KP2S7V (C2, #5) was studied in r²SCAN, where its barycentre of the filled part of the S 3p band referenced to the valence band edge Ev equals -3.02 eV.

Within r2SCAN+rVV10, In2SSe (P3m1, #156) is found to have a barycentre of the filled part of the S 3p band referenced to the valence band edge Ev of -3.05 eV.

Within r2SCAN+rVV10, BrCl5HfRb2 (I4mm, #107) is found to have a barycentre of the filled part of the Cl 3p band referenced to the valence band edge Ev of -1.74 eV.

AgBi3Li2Se6 (C2/m, #12) was studied in r²SCAN, where its barycentre of the filled part of the Se 4p band referenced to the valence band edge Ev equals -2.60 eV.

K2PbHgI4 (C2/m) was studied in r2SCAN+rVV10, where its barycentre of the filled part of the Hg 5d band referenced to the valence band edge Ev equals -4.67 eV, its I 5p orbital occupancy per atom equals 5.5 and its barycentre of the filled part of the I 5p band referenced to the valence band edge Ev equals -1.29 eV.

Cl6Rb2Sn (Fm-3m, #225) was studied in r2SCAN+rVV10, where its barycentre of the filled part of the Cl 3p band referenced to the valence band edge Ev equals -1.27 eV.

Tl3Ac2ScSe6 (C2/m) was studied in r2SCAN+rVV10, where its barycentre of the filled part of the Ac 5f band referenced to the valence band edge Ev equals -2.27 eV, its Se 4p orbital occupancy per atom equals 4.6 and its barycentre of the filled part of the Se 4p band referenced to the valence band edge Ev equals -2.30 eV.

Cs2TlGaCl6 (Fm-3m) was studied in r2SCAN+rVV10, where its barycentre of the filled part of the Ga 4s band referenced to the valence band edge Ev equals -7.95 eV, its Ga 4p orbital occupancy per atom equals 1.6, its Cl 3p orbital occupancy per atom equals 5.5 and its barycentre of the filled part of the Cl 3p band referenced to the valence band edge Ev equals -2.12 eV.

Within r²SCAN, ZnInGaSeS3 (P1) is found to have a barycentre of the filled part of the Ga 4s band referenced to the valence band edge Ev of -7.32 eV, a Ga 4p orbital occupancy per atom of 1.7, a Se 4p orbital occupancy per atom of 4.6, a barycentre of the filled part of the Se 4p band referenced to the valence band edge Ev of -1.88 eV, a S 3p orbital occupancy per atom of 4.8 and a barycentre of the filled part of the S 3p band referenced to the valence band edge Ev of -2.26 eV.

Within r2SCAN+U+rVV10, Cl5MnNaTl (C2/c, #15) is found to have a barycentre of the filled part of the Cl 3p band referenced to the valence band edge Ev of -1.87 eV.

Within r2SCAN+U+rVV10, Cl8MnNp2 (C2/m, #12) is found to have a barycentre of the filled part of the Cl 3p band referenced to the valence band edge Ev of -3.85 eV.

K2PbS4Sn (Pmn21, #31) was studied in r2SCAN+rVV10, where its barycentre of the filled part of the Sn 5s band referenced to the valence band edge Ev equals -7.88 eV, its Sn 5p orbital occupancy per atom equals 2.0, its S 3p orbital occupancy per atom equals 4.9 and its barycentre of the filled part of the S 3p band referenced to the valence band edge Ev equals -1.48 eV.

Within r2SCAN+rVV10, Cl3ITh (C2/m, #12) is found to have a barycentre of the filled part of the Cl 3p band referenced to the valence band edge Ev of -2.28 eV.

Within r²SCAN, AsInLi (P-3m1, #164) is found to have a barycentre of the filled part of the As 4p band referenced to the valence band edge Ev of -2.98 eV.

CeSe2Br2 (P-1) was studied in r2SCAN+rVV10, where its barycentre of the filled part of the Br 4p band referenced to the valence band edge Ev equals -2.54 eV.

ClRbTe2Th (P21/m, #11) was studied in r2SCAN+rVV10, where its barycentre of the filled part of the Te 5s band referenced to the valence band edge Ev equals -9.53 eV, its Te 5p orbital occupancy per atom equals 4.6, its barycentre of the filled part of the Te 5p band referenced to the valence band edge Ev equals -1.11 eV, its Cl 3p orbital occupancy per atom equals 5.4 and its barycentre of the filled part of the Cl 3p band referenced to the valence band edge Ev equals -3.23 eV.